Calculated properties

NOBr (P21/c, no. 14) by HSE -> calculated minimum direct band gap 2.34 eV